clean Ru(0001), reaction MoCl5 → MoCl4* + Cl* at a full inhibitor layer of butanal (bound by butanal → C4H7O* + ½ H2; 3.8 per nm²), 1.57 nm² supercell, gas pressure 10 Pa by transition-state theory on r2SCAN+rVV10 (remark: not checked against measurements; a higher saddle may lie on the way; from a constrained structure, not a true saddle; the adsorbed precursor is ionized, so this holds only at about one per cell; the inhibitors move aside, over an unknown barrier; the top may be a constrained point on the way into the layer; with estimated vibrations) → log10 A (s⁻¹), reaction from the adsorbed state, 400 °C 12.2, log10 of the first-order rate constant for reaction of the adsorbed species, in s⁻¹, at 400 °C 11.4
amorphous SiO2 surface with an OH density of 4.1 nm⁻², reaction O-[C3H9Si]* + RuCpEt(CO)2 → O-Ru(C5H5)(CO)2* + [C3H9Si]Et (RuCpEt(CO)2 = dicarbonyl(cyclopentadienyl)(ethyl)ruthenium) at a full inhibitor layer of (dimethylamino)trimethylsilane (bound by SiMe3(NMe2) + H* → SiC3H9* + C2H7N; 2.8 per nm²), 1.45 nm² supercell, gas pressure 10 Pa by transition-state theory on r2SCAN+rVV10 (remark: not checked against measurements; from a constrained structure, not a true saddle; one patch of a glass that a learned potential made; the slab has a lower form; with estimated vibrations) → log10 A (s⁻¹), reaction from the adsorbed state, 250 °C 12.8, log10 of the first-order rate constant for reaction of the adsorbed species, in s⁻¹, at 250 °C -24.1
clean Mo(110), reaction Mo(NMe2)4 → Mo(NMe2)3* + NMe2* (Mo(NMe2)4 = tetrakis(dimethylamido)molybdenum) at a full inhibitor layer of acetylacetone (enol) (bound by Hacac → C5H7O2* + ½ H2; 3.3 per nm²), less one molecule per cell,, 1.54 nm² supercell, gas pressure 10 Pa by transition-state theory on r2SCAN+rVV10 (remark: not checked against measurements; a structure isn't fully relaxed; from a constrained structure, not a true saddle; with estimated vibrations) → log10 A (s⁻¹), reaction from the adsorbed state, 250 °C 9.4, log10 of the first-order rate constant for reaction of the adsorbed species, in s⁻¹, at 250 °C -5.9
amorphous Al2O3 surface with an OH density of 7.2 nm⁻², reaction MoCl5 → MoCl4* + Cl* at a full inhibitor layer of methanesulfonic acid (bound by MeSO3H + OH* → CH3SO3* + H2O; 3.6 per nm²), 1.11 nm² supercell, gas pressure 10 Pa by transition-state theory on r2SCAN+rVV10 (remark: not checked against measurements; one patch of a glass that a learned potential made; the slab has a lower form; with estimated vibrations) → log10 A (s⁻¹), reaction from the adsorbed state, 400 °C 13.2, log10 of the first-order rate constant for reaction of the adsorbed species, in s⁻¹, at 400 °C -7.3